| Compound | Symmetry | System | Theory | Result |
|---|---|---|---|---|
| In7Ga24SiN32 | P-43m | (110) surface | r2SCAN | γ_surf 1.8 J m⁻² |
| Nb2Be3Al | P63/mmc | - | r2SCAN | shear elastic modulus 123 GPa; elastic modulus 294 GPa |
| KTmO2 | R-3m | - | r2SCAN | density ρ 6.50 g cm⁻³; energy relative to the most stable decomposition products -160 meV atom⁻¹ |
| Hf4N3 | R3m | (10-11)-oriented surface | r2SCAN | Ead of H using r²SCAN -1.51 eV; Ead of N using r²SCAN -3.56 eV; r²SCAN adsorption energy difference ΔE_H* − ΔE_N* 2.054 eV |
| CdSiN2 | Pna21 | (100) surface | r2SCAN | γ_surf 1.7 J m⁻² |
| Sr2Pd12Si7 | P-6 | - | r2SCAN | density ρ 8.13 g cm⁻³; energy relative to the most stable decomposition products 12 meV atom⁻¹; E_coh 4.80 eV atom⁻¹; Fermi-level density of states 0.45 per eV per atom |
| ordered Sr0.875Ca0.125Ta2O6 | Cm | - | r²SCANh | formation energy per atom -3.3 eV atom⁻¹ |
| ordered AlAs0.25P0.75 | Amm2 | - | r²SCAN+rVV10 | density ρ 2.73 g cm⁻³; energy relative to the most stable decomposition products 5 meV atom⁻¹; E_coh 4.28 eV atom⁻¹ |
| CaZn15Ge16O48 | R3 | (0001)-oriented surface | r2SCAN | γ_surf 0.6 J m⁻² |
| AgHg2AlSe4 | I-42m | (001) surface | HSE06, as a correction to r²SCAN+rVV10 | HSE06-calculated ionization energy (IE) 5.81 eV; E_vac − E_CBM (HSE06, most stable face) 4.74 eV |
| Na15Ge4 | I-43d | - | r2SCAN | bulk modulus K 18 GPa |
| 211 MAX phase Zr2AlC | - | Si interstitial defect | r2SCAN | binding energy of a single interstitial Si atom 1.53 eV; relaxation volume of one Si interstitial 1.0 Å3; M_tot(host cell + one Si atom) − M_tot(host cell) 0.00 μ_B |
| CdPd7Se16O40 | P-1 | - | HSE06+D3 | magnetic moment per atom 0.0 μ_B/atom |
| Ag3Au3In | P63/m | (0001)-oriented surface | r2SCAN | γ_surf 0.8 J m⁻² |
| TlY17Ir6O36 | P1 | - | r2SCAN | shear elastic modulus 38 GPa; elastic modulus 105 GPa |
| ordered Hf0.5Zr0.5Se0.5S2.5 | Pm | - | r2SCAN | formation energy per atom -1.4 eV atom⁻¹ |
| Ti2Sn3O10 | Cmm2 | - | HSE06 with spin-orbit coupling where it matters, over all directions | average electron effective mass 1.66 mₑ |
| Ca2Pd3Ge | R-3m | (0001) surface | r2SCAN | vacuum work function 2.7 eV |
| Ag2ZnSnTe4 | I-4 | - | r²SCAN+rVV10 | shear elastic modulus 15 GPa; elastic modulus 41 GPa |
| CuCd4Se5 | I-4m2 | - | r²SCAN+rVV10 | flatness of the equilibrium crystal shape 1; mean surface energy of the equilibrium morphology 0.50 J m⁻² |
| Hf3SiO8 | C2 | non-spin-polarized | r²SCAN+rVV10 | formation energy per atom -3.6 eV atom⁻¹ |
| LiPdBi | I4mm | - | r²SCAN, harmonic | min. optical phonon freq. at Γ (DFT-r2SCAN, neg. if imag.) 97 cm⁻¹; frequency of the top phonon branch at Γ at the r2SCAN level, ignoring LO-TO splitting 387 cm⁻¹; DFT (r2SCAN) frequency of the lowest-lying period-doubling lattice mode (imaginary taken as negative) 15 cm⁻¹; frequency of the leading phonon instability in r²SCAN (negative, 0 if no mode is unstable) 0 cm⁻¹; ω_max (r2SCAN) 391 cm⁻¹; mode-averaged phonon frequency ω_avg from the r2SCAN meta-GGA 147 cm⁻¹ |
| LuPt2Si | Pnma | (101) surface | PBEsol | γ_surf 1.7 J m⁻² |
| CdGa2SnAs4 | I-4 | - | r²SCAN+rVV10 | density ρ 5.56 g cm⁻³; energy relative to the most stable decomposition products 18 meV atom⁻¹; E_coh 3.18 eV atom⁻¹ |